* 1T-HfSe2 (space group P-3m1), sheet, 5 layers: DFT-LDA conduction band minimum below the vacuum level 5.40 eV
* Al2GaF9 (space group #164): GGA-PBEsol static dielectric constant 5.3
* D022 TaPd3 (space group I4/mmm), (100) surface, 5.9 Å film: r2SCAN+rVV10 theoretical Eg 0.00 eV
* GdScO3 (space group Pnma), (100) surface, 5.8 Å film: rigid-ion Morse (force field) surface formation energy 1.41 J m⁻²